Computed values

crystal, space group, system, method, remark, result
Ba2CuZnO4, P4/mmm, -, hybrid DFT (HSE06), -, "near-Fermi-level density of states (DOS, window half-width ≈ 0.4 eV) 0.076 states/eV per atom"
Au1 Cu5, "P-62m, #189", "V_Cu× (next to 3 Au and 9 Cu), 36-atom cell", DFT (r2SCAN), -, "near-Fermi-level density of states (DOS, window half-width ≈ 0.4 eV) 0.288 states/eV per atom"
TaRu6Al5, C2/m, "Au substituting for Ru (next to 7 Al, 6 Ru and 1 Ta), 1 in 18", DFT (r2SCAN), -, "near-Fermi-level density of states (DOS, window half-width ≈ 0.4 eV) 0.514 states/eV per atom"
Y4AsSe3, Cmmm, -, DFT (r2SCAN), -, "near-Fermi-level density of states (DOS, window half-width ≈ 0.4 eV) 0.398 states/eV per atom"
A15 W3Si, "Pm-3n, #223", -, AM05, -, "near-Fermi-level density of states (DOS, window half-width ≈ 0.4 eV) 0.431 states/eV per atom"
Al4 Cu1 Mo1, "P4/mmm, #123", "Co_Cu, 1 in 4", HISS, -, "near-Fermi-level density of states (DOS, window half-width ≈ 0.4 eV) 0.394 states/eV per atom"
MgIrZn, C2/m, "neutral Mg-on-Zn antisite, 36-atom cell", r²SCAN+SOC, -, "near-Fermi-level density of states (DOS, window half-width ≈ 0.4 eV) 0.484 states/eV per atom"
Ni5 Sn1, "R32, #155", "Zn_Ni (next to 9 Ni and 3 Sn), 1 in 20", hybrid DFT (HSE06), "doubtful: the cells may be in different spin or electronic states, so their differences needn't come from the stated change", "near-Fermi-level density of states (DOS, window half-width ≈ 0.4 eV) 0.292 states/eV per atom; spin polarization near the Fermi level -26.42 %; total magnetic moment per cell 11.61 μB; largest local magnetic moment (spin contribution) 0.795 μB"
Sc6PtSe5, C2/m, "neutral Se vacancy (site 1 of 3), 36-atom cell", DFT-PBEsol, -, "near-Fermi-level density of states (DOS, window half-width ≈ 0.4 eV) 0.555 states/eV per atom"
delta-Pd2Al3, -, "Be_Pd, 1 in 18", MVS, -, "near-Fermi-level density of states (DOS, window half-width ≈ 0.4 eV) 0.218 states/eV per atom"
Mo1 P4 Ta1 W2, "P3m1, #156", "Zr_W (site 1 of 2), 1 in 8", hybrid DFT (HSE06), -, "near-Fermi-level density of states (DOS, window half-width ≈ 0.4 eV) 0.315 states/eV per atom"
Al1 Y2 Zn1, "Fm-3m, #225", -, SG4, -, "near-Fermi-level density of states (DOS, window half-width ≈ 0.4 eV) 0.652 states/eV per atom"
tellurium, "Pm-3m, #221", -, r²SCAN+rVV10, -, "near-Fermi-level density of states (DOS, window half-width ≈ 0.4 eV) 0.562 states/eV per atom"
Pt7Ni4, P-1, -, BEEF-vdW, -, "near-Fermi-level density of states (DOS, window half-width ≈ 0.4 eV) 1.405 states/eV per atom; spin polarization near the Fermi level -38.94 %; largest local magnetic moment (spin contribution) 0.775 μB"
Ag2 Co3 Cu3, "Cm, #8", "V_Co× (next to 5 Ag, 2 Co and 5 Cu), 24-atom cell", DFT-PBEsol, -, "near-Fermi-level density of states (DOS, window half-width ≈ 0.4 eV) 0.955 states/eV per atom; spin polarization near the Fermi level -64.51 %; total magnetic moment per cell 13.37 μB; largest local magnetic moment (spin contribution) 1.714 μB"
Zr5SnSb2, C2/c, -, HISS, -, "near-Fermi-level density of states (DOS, window half-width ≈ 0.4 eV) 0.569 states/eV per atom"
Ba4 O12 Ru3 Ta1, "R-3m, #166", "V_Ba× (site 1 of 2), 40-atom cell", DFT (r2SCAN), -, "near-Fermi-level density of states (DOS, window half-width ≈ 0.4 eV) 0.283 states/eV per atom; spin polarization near the Fermi level -58.09 %; total magnetic moment per cell 8 μB; largest local magnetic moment (spin contribution) 1.424 μB"
Ag1 Mo1 Nb2 Ru4, "P4/mmm, #123", -, DFT (r2SCAN), -, "near-Fermi-level density of states (DOS, window half-width ≈ 0.4 eV) 0.771 states/eV per atom"
Cr3 V2, "I4/mmm, #139", "neutral vanadium-on-Cr antisite defect (14-fold site), 25-atom cell", SCAN+rVV10, -, "near-Fermi-level density of states (DOS, window half-width ≈ 0.4 eV) 0.835 states/eV per atom"
Ir2 Pd1 Zr1, "P4/mmm, #123", "Hf_Zr, 1 in 8", r²SCAN+rVV10, -, "near-Fermi-level density of states (DOS, window half-width ≈ 0.4 eV) 0.646 states/eV per atom"
In1 Ir1 O8 Sc2, "Cmmm, #65", "Ir_Sc×, 24-atom cell", DFT (LDA), -, "near-Fermi-level density of states (DOS, window half-width ≈ 0.4 eV) 0.494 states/eV per atom"
C2 Ga1 Ti4, "Cmcm, #63", -, DFT (LDA), -, "near-Fermi-level density of states (DOS, window half-width ≈ 0.4 eV) 0.545 states/eV per atom"
Ga1 Hf4 N2 Zn1, "P-6m2, #187", "V_Hf× (site 2 of 2), 32-atom cell", vdW-DF3-opt1, -, "near-Fermi-level density of states (DOS, window half-width ≈ 0.4 eV) 0.390 states/eV per atom"
Ge1 N1 Zr3, "Cmcm, #63", "Hf_Zr (14-fold site), 1 in 18", AM05, -, "near-Fermi-level density of states (DOS, window half-width ≈ 0.4 eV) 0.475 states/eV per atom"
Ag2 As1 Se4 Sn1, "P1, #1", "V_Se× (next to 3 Ag, 2 As and 1 Sn), 32-atom cell", HISS, -, "near-Fermi-level density of states (DOS, window half-width ≈ 0.4 eV) 0.216 states/eV per atom"
ZrIrPtZn, I-4m2, "Nb substituting for Zr, 1 in 8", BEEF-vdW, -, "near-Fermi-level density of states (DOS, window half-width ≈ 0.4 eV) 0.351 states/eV per atom"
Au3 Ni3 Te8, "R-3m, #166", -, SOGGA, -, "near-Fermi-level density of states (DOS, window half-width ≈ 0.4 eV) 0.607 states/eV per atom"
Au1 Zr1, "P4/mmm, #123", -, hybrid DFT (HSE06), -, "near-Fermi-level density of states (DOS, window half-width ≈ 0.4 eV) 0.874 states/eV per atom"
Pt4 Sc1 Sr2 Zn3, "P-4m2, #115", "V_Sc×, 40-atom cell", hybrid DFT (HSE06), -, "near-Fermi-level density of states (DOS, window half-width ≈ 0.4 eV) 0.310 states/eV per atom"
Ca1 In1 Zn1, "Pnma, #62", "V_Ca×, 24-atom cell", hybrid DFT (HSE06), -, "near-Fermi-level density of states (DOS, window half-width ≈ 0.4 eV) 0.371 states/eV per atom"
Hf4TaSe10, P-3m1, "Bi substituting for Hf (site 1 of 2), 25% Bi", r²SCAN-L, -, "near-Fermi-level density of states (DOS, window half-width ≈ 0.4 eV) 0.301 states/eV per atom"
Ba3Ga4Si2, C2/m, "neutral Ga vacancy (next to 1 Ga and 2 Si), 27-atom cell", hybrid DFT (HSE06), -, "near-Fermi-level density of states (DOS, window half-width ≈ 0.4 eV) 0.399 states/eV per atom"